Calculated properties

Zn2BaF7 (space group P21/c, No. 14)
functional: r²SCAN
electrons per atom (filled shells, Ba 5p): 6.0
band centre from the Fermi level (filled shells, Ba 5p): -9.10 eV
electrons per atom (filled shells, Zn 3d): 9.8
band centre from the Fermi level (filled shells, Zn 3d): -3.98 eV
electrons per atom (filled shells, F 2p): 5.7
band centre from the Fermi level (filled shells, F 2p): -2.27 eV

InHf4AsN2 (space group P-6m2, No. 187)
functional: r²SCAN
electrons per atom (filled shells, As 4s): 1.4
band centre from the Fermi level (filled shells, As 4s): -11.98 eV
electrons per atom (filled shells, As 4p): 3.7
band centre from the Fermi level (filled shells, As 4p): -3.80 eV
electrons per atom (filled shells, N 2p): 4.0
band centre from the Fermi level (filled shells, N 2p): -5.96 eV

AgCuLa2 (space group Pmc21, No. 26)
functional: r²SCAN
electrons per atom (filled shells, La 5d): 2.3
band centre from the Fermi level (filled shells, La 5d): -1.57 eV
electrons per atom (filled shells, La 4f): 0.1
band centre from the Fermi level (filled shells, La 4f): -1.56 eV
electrons per atom (filled shells, Cu 3d): 9.7
band centre from the Fermi level (filled shells, Cu 3d): -3.10 eV

MgSn3Cl8 (space group C222)
functional: r2SCAN+rVV10
electrons per atom (filled shells, Sn 5s): 2.0
band centre from the valence band top (filled shells, Sn 5s): -5.36 eV
electrons per atom (filled shells, Sn 5p): 1.3
electrons per atom (filled shells, Cl 3p): 5.5
band centre from the valence band top (filled shells, Cl 3p): -3.53 eV